Simulation summary

Within GGA-PBEsol, ZrBeSi in P63/mmc (-3% biaxial strain in the (11-20) plane, other dimensions held) is found to have a strain energy per atom of 32.05 meV/atom and a mean in-plane stress (negative in compression) of -12.70 GPa.
tetragonal BaTiO3 in P4mm (-4.5% uniaxial strain along [001]) was studied in rigid-ion Morse (force field) (remark: doubtful), where its strain energy per atom equals 12.38 meV/atom and its uniaxial tensile stress (negative in compression) equals -7.177 GPa.